Crystal, System, Theory, Remark, Mean O 1s − In 3d core-level binding energy difference minus that of crystalline In2O3 [eV], Offset of the mean oxygen 1s minus gallium 2p binding-energy difference from the crystalline beta-Ga2O3 value [eV], Mean O 1s − Zn 2p core-level binding energy difference minus that of crystalline ZnO [eV]
low-density amorphous InGaZnO4 (5.53 g/cm³), "sample 2, generated by quenching, no defect introduced", HSE06 ΔSCF on r2SCAN geometries, such values missed their lab check; a learned potential made the glass, 0.23, -0.21, -0.29